Within r2SCAN meta-GGA, an O atom (bonded to 1 In and 2 Ga; 2.98 Å from the defect) at interstitial H (charge -1; as a hydroxyl; nearest metals Zn at 2.3 Å, Ga at 2.3 Å, In at 2.5 Å, Ga at 2.8 Å and Ga at 3.0 Å) in amorphous In-Ga-Zn-O (In:Ga:Zn = 1:4:1) (remark: such values missed their lab check; a learned potential made the glass; metals trap two of the electrons, and in HSE06 such forms are almost never as stable as charge +1) is found to have a C_Q (e²qQ/h) of ¹⁷O of 4.91 MHz and an asymmetry parameter η of the electric field gradient tensor of 0.43.

An O atom (bonded to 1 In and 3 Zn; 3.21 Å from the defect) at an O vacancy holding one H (charge +1; as H on metal; the missing O was bonded to 2 In and 2 Zn; nearest metals Zn at 1.9 Å, In at 2.1 Å, In at 2.2 Å, Zn at 2.3 Å and Zn at 3.0 Å) in amorphous In-Zn oxide (In:Zn = 1:1) was studied in HSE06 on r²SCAN geometries (remark: such values missed their lab check; a learned potential made the glass), where its C_Q (e²qQ/h) of ¹⁷O equals 2.95 MHz.